First-principles data

DFT-r2SCAN run on intermetallic PrTi2Al20 (space group Fd-3m, no. 227) finished: electric field gradient Vzz at Pr = 0.00 ×10²¹ V/m², electric field gradient Vzz at Ti = -2.89 ×10²¹ V/m², asymmetry parameter of the electric field gradient at Ti = 0.00, size of the Ti NMR quadrupolar coupling CQ = 17.3 MHz, frequency of the uppermost Ti NQR line = 3.70 MHz
DFT-r2SCAN run on scandium palladium silicide (Sc2Pd3Si5) (space group Ibam, no. 72) finished: electric field gradient Vzz at Sc = -2.02 ×10²¹ V/m², asymmetry parameter of the electric field gradient at Sc = 0.77, size of the Sc NMR quadrupolar coupling CQ = 10.7 MHz, frequency of the uppermost Sc NQR line = 2.16 MHz
r²SCAN+rVV10 run on HfAgRbTeSeS (space group P21/m, no. 11) finished: electric field gradient Vzz at Se = 9.09 ×10²¹ V/m², asymmetry parameter of the electric field gradient at Se = 0.94, electric field gradient Vzz at S = -2.15 ×10²¹ V/m², asymmetry parameter of the electric field gradient at S = 0.80, size of the S NMR quadrupolar coupling CQ = 3.62 MHz, frequency of the uppermost S NQR line = 1.99 MHz
DFT-r2SCAN run on intermetallic Mg2Rh4Ga3 (space group C2/m, no. 12) finished: electric field gradient Vzz at Mg = 1.31 ×10²¹ V/m², asymmetry parameter of the electric field gradient at Mg = 0.22, size of the Mg NMR quadrupolar coupling CQ = 6.28 MHz, frequency of the uppermost Mg NQR line = 1.87 MHz
DFT-r2SCAN run on intermetallic Cu2TiSn (space group Pmmn, no. 59) finished: electric field gradient Vzz at Cu = -0.87 ×10²¹ V/m², asymmetry parameter of the electric field gradient at Cu = 0.68, size of the Cu NMR quadrupolar coupling CQ = 4.63 MHz, frequency of the uppermost Cu NQR line = 2.49 MHz, electric field gradient Vzz at Ti = 1.10 ×10²¹ V/m², asymmetry parameter of the electric field gradient at Ti = 0.06
DFT-r2SCAN run on TaBaAsO6 (space group P312, no. 149) finished: electric field gradient Vzz at O = 8.59 ×10²¹ V/m², asymmetry parameter of the electric field gradient at O = 0.21, size of the O NMR quadrupolar coupling CQ = 5.32 MHz, frequency of the uppermost O NQR line = 1.58 MHz
DFT-r2SCAN run on Pd2PuLaAs2O2 (space group P4mm, no. 99) finished: electric field gradient Vzz at La = 8.59 ×10²¹ V/m², asymmetry parameter of the electric field gradient at La = 0.04, size of the La NMR quadrupolar coupling CQ = 42.8 MHz, frequency of the uppermost La NQR line = 9.16 MHz, electric field gradient Vzz at O = -1.48 ×10²¹ V/m², asymmetry parameter of the electric field gradient at O = 0.70
DFT-r2SCAN run on palladium gallium silicide (Pd8GaSi2) (space group C2/m, no. 12) finished: electric field gradient Vzz at Ga = 4.55 ×10²¹ V/m², asymmetry parameter of the electric field gradient at Ga = 0.27, size of the Ga NMR quadrupolar coupling CQ = 18.8 MHz, frequency of the uppermost Ga NQR line = 9.52 MHz, electric field gradient Vzz at Si = -0.74 ×10²¹ V/m², asymmetry parameter of the electric field gradient at Si = 0.71
DFT-r2SCAN run on intermetallic MgRh2Ga2 (space group P4/mbm, no. 127) finished: electric field gradient Vzz at Ga = -4.51 ×10²¹ V/m², asymmetry parameter of the electric field gradient at Ga = 0.46, size of the Ga NMR quadrupolar coupling CQ = 18.6 MHz, frequency of the uppermost Ga NQR line = 9.64 MHz
r²SCAN+rVV10 run on barium promethium silver telluride (BaPmAgTe3) (space group Cmcm, no. 63) finished: electric field gradient Vzz at Ag = 1.52 ×10²¹ V/m², asymmetry parameter of the electric field gradient at Ag = 0.76, electric field gradient Vzz at Ba = -2.98 ×10²¹ V/m², asymmetry parameter of the electric field gradient at Ba = 0.06, size of the Ba NMR quadrupolar coupling CQ = 17.0 MHz, frequency of the uppermost Ba NQR line = 8.52 MHz
r²SCAN+U+rVV10 run on C14H26CoO20S2 (space group P-1, no. 2) finished: electric field gradient Vzz at Co = 10.3 ×10²¹ V/m², asymmetry parameter of the electric field gradient at Co = 0.56, size of the Co NMR quadrupolar coupling CQ = 105 MHz, frequency of the uppermost Co NQR line = 21.7 MHz, electric field gradient Vzz at S = -2.09 ×10²¹ V/m², asymmetry parameter of the electric field gradient at S = 0.70
DFT-r2SCAN run on SrMgPd2Si2 (space group P-3m1) finished: electric field gradient Vzz at Sr = -2.78 ×10²¹ V/m², asymmetry parameter of the electric field gradient at Sr = 0.00, size of the Sr NMR quadrupolar coupling CQ = 20.5 MHz, frequency of the uppermost Sr NQR line = 3.42 MHz, electric field gradient Vzz at Mg = 1.16 ×10²¹ V/m², asymmetry parameter of the electric field gradient at Mg = 0.00
DFT-r2SCAN run on sodium praseodymium sulfide (NaPrS2) (space group R-3m, no. 166) finished: electric field gradient Vzz at Na = 0.012 ×10²¹ V/m², asymmetry parameter of the electric field gradient at Na = 0.00, size of the Na NMR quadrupolar coupling CQ = 0.030 MHz, frequency of the uppermost Na NQR line = 0.015 MHz, electric field gradient Vzz at S = -0.061 ×10²¹ V/m², asymmetry parameter of the electric field gradient at S = 0.00
r²SCAN+rVV10 run on C13H17N3OS (space group P-1, no. 2) finished: electric field gradient Vzz at O = -18.6 ×10²¹ V/m², asymmetry parameter of the electric field gradient at O = 0.87, size of the O NMR quadrupolar coupling CQ = 11.5 MHz, frequency of the uppermost O NQR line = 3.11 MHz, electric field gradient Vzz at S = -23.2 ×10²¹ V/m², asymmetry parameter of the electric field gradient at S = 0.80
r²SCAN+rVV10 run on (H3O)2SnF6·2H2O (space group P21/c, no. 14) finished: electric field gradient Vzz at Sn = -5.83 ×10²¹ V/m², asymmetry parameter of the electric field gradient at Sn = 0.57
DFT-r2SCAN run on intermetallic Mg2RhGa (space group P63/mmc, no. 194) finished: electric field gradient Vzz at Ga = 13.8 ×10²¹ V/m², asymmetry parameter of the electric field gradient at Ga = 0.00, size of the Ga NMR quadrupolar coupling CQ = 57.1 MHz, frequency of the uppermost Ga NQR line = 28.6 MHz
r²SCAN+U run on CeCs2Ge2O6 (space group R-3m, no. 166) finished: electric field gradient Vzz at Cs = 5.93 ×10²¹ V/m², asymmetry parameter of the electric field gradient at Cs = 0.00, size of the Cs NMR quadrupolar coupling CQ = 0.492 MHz, frequency of the uppermost Cs NQR line = 0.105 MHz, electric field gradient Vzz at Ce = 9.12 ×10²¹ V/m², asymmetry parameter of the electric field gradient at Ce = 0.00
DFT-r2SCAN run on rubidium mercury fluoride (Rb2HgF4) (space group I4/mmm, no. 139) finished: electric field gradient Vzz at Rb = -3.08 ×10²¹ V/m², asymmetry parameter of the electric field gradient at Rb = 0.00, size of the Rb NMR quadrupolar coupling CQ = 9.96 MHz, frequency of the uppermost Rb NQR line = 4.98 MHz
DFT-r2SCAN run on Pd3InO6 (space group Cmmm) finished: electric field gradient Vzz at In = 7.12 ×10²¹ V/m², asymmetry parameter of the electric field gradient at In = 0.60, size of the In NMR quadrupolar coupling CQ = 133 MHz, frequency of the uppermost In NQR line = 21.5 MHz
DFT-r2SCAN run on palladium indium antimonide (Pd9In2Sb) (space group P4/mmm, no. 123) finished: electric field gradient Vzz at In = 0.51 ×10²¹ V/m², asymmetry parameter of the electric field gradient at In = 0.00, size of the In NMR quadrupolar coupling CQ = 9.52 MHz, frequency of the uppermost In NQR line = 1.59 MHz, electric field gradient Vzz at Sb = 0.64 ×10²¹ V/m², asymmetry parameter of the electric field gradient at Sb = 0.00
r²SCAN+rVV10 run on Sr2Eu2P2O (space group I4/mmm) finished: electric field gradient Vzz at Sr = -4.22 ×10²¹ V/m², asymmetry parameter of the electric field gradient at Sr = 0.00, size of the Sr NMR quadrupolar coupling CQ = 31.1 MHz, frequency of the uppermost Sr NQR line = 5.18 MHz, electric field gradient Vzz at Eu = -27.9 ×10²¹ V/m², asymmetry parameter of the electric field gradient at Eu = 0.04
DFT-r2SCAN run on pyrite-type platinum pernitride finished: electric field gradient Vzz at N = 5.69 ×10²¹ V/m², asymmetry parameter of the electric field gradient at N = 0.00, size of the N NMR quadrupolar coupling CQ = 2.81 MHz, frequency of the uppermost N NQR line = 2.11 MHz
DFT-r2SCAN run on titanium indium antimonide (Ti12In3Sb) (space group Pmmm, no. 47) finished: electric field gradient Vzz at Sb = 1.38 ×10²¹ V/m², asymmetry parameter of the electric field gradient at Sb = 0.35, size of the Sb NMR quadrupolar coupling CQ = 18.1 MHz, frequency of the uppermost Sb NQR line = 5.32 MHz
r²SCAN+U run on strontium iron tin oxide (Sr3Fe2SnO9) (space group P-3m1, no. 164) finished: electric field gradient Vzz at Fe = 0.34 ×10²¹ V/m², asymmetry parameter of the electric field gradient at Fe = 0.00, electric field gradient Vzz at Sn = -0.94 ×10²¹ V/m², asymmetry parameter of the electric field gradient at Sn = 0.00